DFT results

According to r²SCAN, Sn15MoGe32Si16 [P-4] has a crystallographic density D_x of 4.92 g cm⁻³, a decomposition energy ΔE_d (compound minus competing phases) of 98 meV per atom, an atomisation energy per atom of 3.88 eV/atom and a D(E_F) of 0.00 per eV per atom.
At the r²SCAN level, CaBaSi [Pnma] shows a crystallographic density D_x of 3.45 g cm⁻³, a decomposition energy ΔE_d (compound minus competing phases) of -39 meV per atom and an atomisation energy per atom of 3.47 eV/atom.
At the r2SCAN+rVV10 level, Sn3PtRb2 [P-62m] shows a crystallographic density D_x of 5.54 g cm⁻³, a decomposition energy ΔE_d (compound minus competing phases) of 148 meV per atom, an atomisation energy per atom of 3.34 eV/atom and a D(E_F) of 0.47 per eV per atom.
According to r²SCAN, Be2CO4 [R-3] has a crystallographic density D_x of 3.00 g cm⁻³, a decomposition energy ΔE_d (compound minus competing phases) of 147 meV per atom and an atomisation energy per atom of 5.95 eV/atom.
At the r²SCAN level, Ti3CdTlB4 [R3m] shows a crystallographic density D_x of 7.46 g cm⁻³, an atomisation energy per atom of 5.38 eV/atom and a D(E_F) of 0.308 per eV per atom.
At the r2SCAN+U level, LiCuO2 [P21/m] shows a crystallographic density D_x of 4.53 g cm⁻³ and a decomposition energy ΔE_d (compound minus competing phases) of 24 meV per atom.
According to r²SCAN, Ga2ZnHf [P4_2/mmc] has a crystallographic density D_x of 9.85 g cm⁻³, a decomposition energy ΔE_d (compound minus competing phases) of -6 meV per atom, an atomisation energy per atom of 3.80 eV/atom and a D(E_F) of 0.23 per eV per atom.
According to r2SCAN+rVV10, CsAsS3 [Immm] has a crystallographic density D_x of 3.34 g cm⁻³, a decomposition energy ΔE_d (compound minus competing phases) of 44 meV per atom and an atomisation energy per atom of 3.23 eV/atom.